First-principles data

With SevenNet-0 (machine-learned potential), we obtain for Mg2Zn2SSe3 in P3m1 (+1% uniaxial strain along [11-20]) a strain-induced change in total energy of 0.400 meV per atom and a uniaxial stress (tension positive) of 0.522 GPa.
With MACE-MPA-0 (machine-learned potential), we obtain for PdIn2 in I4/mcm (-0.8% biaxial strain in the (100) plane) a strain-induced change in total energy of 0.767 meV per atom and an average of the two in-plane principal stresses (tension taken as positive) of -0.738 GPa.
With MS-PBEl, we obtain for zinc-blende ZnS in F-43m (+2% biaxial strain in the (110) plane) a strain-induced change in total energy of 8.582 meV per atom and an average of the two in-plane principal stresses (tension taken as positive) of 3.185 GPa.
With PET-OMAD-S (machine-learned potential), we obtain for wurtzite AlSb in P63mc (+1.5% biaxial strain in the (0001) plane, other dimensions held) a strain-induced change in total energy of 5.227 meV per atom and an average of the two in-plane principal stresses (tension taken as positive) of 1.876 GPa.
With DFT (PBEsol), we obtain for Ga3Al2P3Sb2 in Imm2 (-1% biaxial strain in the (001) plane) a strain-induced change in total energy of 1.633 meV per atom and an average of the two in-plane principal stresses (tension taken as positive) of -1.138 GPa.
Calculations on Sc4PSe3 in Pm-3m (+1% biaxial strain in the (111) plane) with r2SCAN meta-GGA yield a strain-induced change in total energy of 1.919 meV per atom and an average of the two in-plane principal stresses (tension taken as positive) of 1.518 GPa.
Calculations on ZrGeO4 (zirconium germanate) in Cmmm (+1.6% biaxial strain in the (010) plane, other dimensions held) with AM05 yield a strain-induced change in total energy of 10.61 meV per atom and an average of the two in-plane principal stresses (tension taken as positive) of 9.479 GPa.
With PET-MAD-S 1.6 (machine-learned potential), we obtain for AuAlS2 in R-3m (+2% biaxial strain in the (0001) plane, other dimensions held) a strain-induced change in total energy of 7.219 meV per atom and an average of the two in-plane principal stresses (tension taken as positive) of 2.850 GPa.